Simulation summary

r2SCAN+rVV10 run on Cl2F6Ga2Pb (No. 164) finished: average electron effective mass = 0.84 m_e
r2SCAN run on H2OSrV (No. 140) finished: average electron effective mass = 2.10 m_e
r2SCAN+rVV10 run on Li8NpTe6 (No. 148) finished: average electron effective mass = 7.90 m_e
r2SCAN+rVV10 run on Tl3Ac2NpS6 (C2/m) finished: average electron effective mass = 1.00 m_e
r2SCAN+U run on Ca2MnAsO6 (P21/m) finished: average electron effective mass = 1.20 m_e
r2SCAN run on MgN4Ta2 (No. 63) finished: average electron effective mass = 0.71 m_e
r2SCAN run on CaF6Hg (No. 148) finished: average electron effective mass = 4.70 m_e
r2SCAN run on Ba3HN3Si (No. 64) finished: average electron effective mass = 1.80 m_e
r2SCAN+rVV10 run on Ba4ClPSe2 (No. 10) finished: average electron effective mass = 0.44 m_e
r2SCAN+rVV10 run on BeMgTe2 (No. 122) finished: average electron effective mass = 0.38 m_e
r2SCAN run on CaZn2(AsO4)2·4H2O (No. 7) finished: average electron effective mass = 0.51 m_e
r2SCAN run on SrSi2-type BaSi2 finished: average electron effective mass = 0.78 m_e
r2SCAN+U run on F2O4V3 (No. 2) finished: average electron effective mass = 3.20 m_e
r2SCAN+rVV10 run on Cl12Se2Zr (No. 43) finished: average electron effective mass = 12.00 m_e
r2SCAN+rVV10 run on Cl6MgNaSm (No. 163) finished: average electron effective mass = 2.30 m_e
r2SCAN run on kirchhoffite (BCsO6Si2) finished: average electron effective mass = 0.48 m_e
r2SCAN run on NaO3RbSe (No. 164) finished: average electron effective mass = 1.20 m_e
r2SCAN run on Mg2Nb2O8Sn (No. 15) finished: average electron effective mass = 16.00 m_e
r2SCAN+rVV10 run on Br3NbO (No. 113) finished: average electron effective mass = 5.70 m_e
r2SCAN run on C2LuO6Tl (No. 15) finished: average electron effective mass = 1.20 m_e
r2SCAN+rVV10 run on C14H10O2N4 (No. 2) finished: average electron effective mass = 3.90 m_e
r2SCAN run on HHoOS (No. 11) finished: average electron effective mass = 1.10 m_e
r2SCAN+rVV10 run on HfS8Sm3Tl3 (No. 166) finished: average electron effective mass = 0.60 m_e
r2SCAN run on F6LiPdRb (No. 149) finished: average electron effective mass = 20.00 m_e